Formula; Symmetry; System; Functional; Remark; Vertical emission energy if radiative (electron capture at charge 0) [eV]; Vertical photoionization energy (electron release from charge -1) [eV]; Vertical emission energy if radiative (hole capture at charge -1) [eV]; Vertical photoionization energy (hole release from charge 0) [eV]
HfO2; Pca21; titanium at the hafnium position, net spin 0 μB at charge 0 and 1 μB at charge -1; DD-r²SCAN; such values missed their lab check; 1.71; 3.97; 2.91; 5.17